First-principles data

Formula  Space group  Case  Functional  Remark  Result
cubic boron arsenide  -  N in an interstitial position, N_defect = 1e20 cm^-3, charge state +1, free-carrier scattering omitted  r2SCAN + T-matrix and Boltzmann transport  this method missed its lab check on dopants that give free carriers; rough, as an atom is too loosely held to be harmonic  lattice thermal conductivity at 300 K (free paths limited by boundaries to 20 nm) 18.2 W/(m K); lattice thermal conductivity at 300 K (free paths limited by boundaries to 100 nm) 45.4 W/(m K); lattice thermal conductivity at 300 K (free paths limited by boundaries to 1000 nm) 80.7 W/(m K)
(Zn, Ti)-codoped w-GaN with Zn on 16.7% and Ti on 16.7% of cation sites  -  zero pressure, one Ga32Zn8Ti8N48 SQS, single-domain state  r2SCAN  the same calculation in r2SCAN+rVV10 missed its lab check  piezoelectric constant d33 4.1 pm/V; piezoelectric constant d31 -1.9 pm/V; piezoelectric constant d15 -2.4 pm/V; piezoelectric constant d33,f of a clamped film (along c) 2.80 pm/V
ruthenium aluminide  Pm-3m  randomly placed interstitial N atoms, N_defects/N_sites = 11.8/100  PBEsol  -  density 7.77 g/cm³; volume change from the perfect crystal with as many sites (uncertain by 0.5 points or more) 6.4 %
I in place of one Ti atom 4.7 Å below the Si-terminated C54-TiSi2(111) surface  -  axes a < b < c  RPBE on rescaled rev-vdW-DF2 geometries  the same calculation in rev-vdW-DF2 missed its lab check on pure metals; the clean surface is partly reconstructed  substitution energy (I taken from gaseous HI minus ½ H2, Ti returned to solid Ti) 7.02 eV
bare (110) face of molybdenum  -  MoO2Cl2 adsorbed on a full inhibitor layer of benzaldehyde (bound by benzaldehyde → C7H5O* + ½ H2; 2.0 per nm²), less one molecule per cell,, 1.54 nm² supercell  r2SCAN+rVV10  not checked against measurements  molecular adsorption energy (negative if bound) -4.97 eV
a-Si3N4 with 4.3 NH2/nm² and 4.3 NH/nm²  -  reaction N-H* + Ru(EtCp)2 → N-Ru(EtCp)* + EtCpH (Ru(EtCp)2 = bis(ethylcyclopentadienyl)ruthenium), 1.16 nm² supercell, gas pressure 10 Pa  transition-state theory on r2SCAN+rVV10  this method missed its lab check on sticking probabilities; a higher saddle may lie on the way; a lower path may exist; its edge-sharing tetrahedra may be unusually reactive; one patch of a glass that a learned potential made; the slab has a lower form  log10 of the reverse rate constant in s⁻¹ (250 °C) 9.3; log10 of the reaction probability per collision (250 °C) -20.6
rhodium metal  Fm-3m  substitutional Al  r2SCAN  -  Bader charge of Al 2.12 e; magnetic moment of Al 0.0 μB; relaxation volume -0.2 Å³; shortest Al-Rh distance 2.68 Å
[Au(C2H3N3)(OH)(H2O)2]²⁺ dissolved in water  -  square planar, singlet, ligand bound by 1 ring N, protonated at ring N; ligand, in any protonation state: 1,2,4-triazole  B3LYP-D4/C-PCM with 12 explicit outer waters  -  mean bond length from Au to the ligand's ring N 2.009 Å; mean bond length from Au to hydroxide 1.956 Å; mean bond length from Au to water 2.029 Å; number of hydrogen bonds donated to the outer waters 6; number of hydrogen bonds accepted from the outer waters 2
α-quartz SiO2  P3221  interstitial Cu, charge +2, spin 1/2, about C1 symmetry, nucleus: O with 2 Si at 1.63 to 1.67 Å, 2.4 Å from the atom with the most spin  HSE06  -  isotropic ¹⁷O hyperfine coupling a -12.2 MHz; axial ¹⁷O hyperfine coupling b (A∥ = a + 2b) -3.15 MHz; net spin on the atom (in its Voronoi cell) 0.014 electrons; net s spin on the atom (in its PAW sphere) 0.002 electrons; net p spin on the atom (in its PAW sphere) 0.013 electrons
bare Si(100), with buckled dimers (p(2×2))  -  C atom (in C9H17HfN2; bonded to 3 H and N; one of 4 alike) of the adsorbed product of the step HfCp(NMe2)3 → Hf(C5H5)(NMe2)2* + NMe2*, coverage 0.85 per nm²  r2SCAN on r2SCAN+rVV10 geometries  the product may have lower forms  Bader charge of C (ground state) 0.30 e; Bader charge of C (with the core hole, counting its charge) -0.80 e; adsorbate's gain of Bader electrons with the core hole (which overstates the charge transfer) 0.19; range of the initial-state C 1s shifts over the like atoms (highest less lowest) 0.29 eV
rock-salt Al0.67Sc0.33N doped with 16.7 at.% La (cation basis)  -  fully relaxed, single Al24Sc16La8N48 SQS  HSE06 on r2SCAN+rVV10 geometries  this method missed its lab check  calculated band gap (counting any defect levels) 2.22 eV
amorphous Ga2O3  -  Ga atom (neighbours O at 1.82, 1.84, 1.89 and 2.02 Å; nearest metal Ga at 2.77 Å; 2.45 Å from the defect) at an O vacancy (charge +2; the missing O was bonded to 3 Ga; nearest metals Ga at 2.4 Å, Ga at 2.4 Å, Ga at 3.0 Å, Ga at 3.2 Å and Ga at 3.5 Å)  LAK ΔSCF on r2SCAN geometries  not checked against measurements; a learned potential made the glass; includes a lasting rearrangement of the glass; without the cell's charged background, about 0.2 eV higher per unit of positive charge  core-level Ga 2p binding-energy shift (relative to its element's mean in the defect-free film) 0.74 eV